First-principles data

hexagonal InAu2Sb [P-6m2], neutral Sb-on-In antisite defect, 32-atom cell by r2SCAN-L => density of states within about 0.4 eV of the Fermi energy 0.408 states/eV per atom
hexagonal Ti3ZnN [P63/mmc], neutral interstitial H, 30-atom cell by r2SCAN+D3(BJ)-ATM => density of states within about 0.4 eV of the Fermi energy 0.404 states/eV per atom
tetragonal Ca2AuNi3Ge4 [P-4m2], neutral Au-on-Ni antisite defect (5-fold site), 30-atom cell by r²SCAN => density of states within about 0.4 eV of the Fermi energy 0.464 states/eV per atom
triclinic Ti2NiAs [P-1] by HSE => density of states within about 0.4 eV of the Fermi energy 0.507 states/eV per atom
orthorhombic FeIr5 [Cmmm], neutral vacant Ir site (site 1 of 3), 48-atom cell by GGA-PBEsol => density of states within about 0.4 eV of the Fermi energy 1.105 states/eV per atom, spin polarization P close to the Fermi level -0.03 %, net μ_spin per cell 1.846 μ_B, highest spin moment of any atom 2.380 μ_B
trigonal Zr3W3Al2C4 [P3m1] by GGA-PBEsol => density of states within about 0.4 eV of the Fermi energy 0.420 states/eV per atom
triclinic Pd5S2 [P-1], neutral vacant S site, 28-atom cell by AM05 => density of states within about 0.4 eV of the Fermi energy 0.634 states/eV per atom
trigonal SrAg6In4 [P3], Ge replacing In (11-fold site), 1 in 12 by r2SCAN+SOC => density of states within about 0.4 eV of the Fermi energy 0.358 states/eV per atom
tetragonal Mg6VFeO8 [P4/mmm], neutral vanadium-on-Mg antisite defect (site 1 of 3), 32-atom cell by r²SCAN (remark: doubtful) => density of states within about 0.4 eV of the Fermi energy 0.191 states/eV per atom, spin polarization P close to the Fermi level 37.37 %
BaAg6P2 [P4/mmm] by HISS => density of states within about 0.4 eV of the Fermi energy 0.166 states/eV per atom
RuTlOCl4, neutral vacant Ru site in a sheet, 28-atom cell by LDA => density of states within about 0.4 eV of the Fermi energy 0.494 states/eV per atom
orthorhombic LaPd2Sb2 [Cmme], Y replacing La, 1 in 6 by rev-vdW-DF2 => density of states within about 0.4 eV of the Fermi energy 0.388 states/eV per atom
orthorhombic Ir4Co6NiPtAl4 [Fmmm] by SOGGA => density of states within about 0.4 eV of the Fermi energy 1.167 states/eV per atom, spin polarization P close to the Fermi level -30.48 %, highest spin moment of any atom 1.487 μ_B
V2Sn2S3Se5 [Cm] by rVV10 => density of states within about 0.4 eV of the Fermi energy 0.555 states/eV per atom, spin polarization P close to the Fermi level 5.23 %, highest spin moment of any atom 0.367 μ_B
Zr2Co12P7 [P-6], B substituting for P (site 1 of 3), 1 in 14 by HSE (remark: doubtful: the cell isn't fully relaxed) => density of states within about 0.4 eV of the Fermi energy 0.161 states/eV per atom, spin polarization P close to the Fermi level 42.89 %, net μ_spin per cell 24.09 μ_B, highest spin moment of any atom 1.760 μ_B
trigonal HfZr4NbN6 [P3m1], neutral vacant Zr site (site 2 of 4), 36-atom cell by r²SCAN => density of states within about 0.4 eV of the Fermi energy 0.297 states/eV per atom
hexagonal Nb4Ag3 [P6/mmm] by SOGGA11 => density of states within about 0.4 eV of the Fermi energy 1.001 states/eV per atom
tetragonal PtZn3 [I4/mmm], Ir replacing Pt, 1 in 9 by HISS => density of states within about 0.4 eV of the Fermi energy 0.180 states/eV per atom
tetragonal Co2ZrSi2 [I4/mmm], Cd replacing Zr, 1 in 5 by AM05 => density of states within about 0.4 eV of the Fermi energy 0.571 states/eV per atom
tetragonal NbRh5Si [P4/mmm] by r2SCAN+D3(BJ)+SOC => density of states within about 0.4 eV of the Fermi energy 0.666 states/eV per atom
Zr3MoRu2Si3 [Cm], Nb substituting for Zr (site 1 of 2), 1 in 9 by GGA-PBEsol => density of states within about 0.4 eV of the Fermi energy 0.401 states/eV per atom
monoclinic AgSn2Bi [P21/m] by r²SCAN => density of states within about 0.4 eV of the Fermi energy 0.431 states/eV per atom
tetragonal CuCd6InO8 [P-42m], Zn replacing Cd (site 3 of 3), 1 in 12 by r²SCAN => density of states within about 0.4 eV of the Fermi energy 0.133 states/eV per atom, spin polarization P close to the Fermi level -57.16 %, net μ_spin per cell 1.067 μ_B, highest spin moment of any atom 0.430 μ_B
cubic tungsten(IV) oxide (WO2) [Fm-3m] by GGA-PBEsol => density of states within about 0.4 eV of the Fermi energy 1.230 states/eV per atom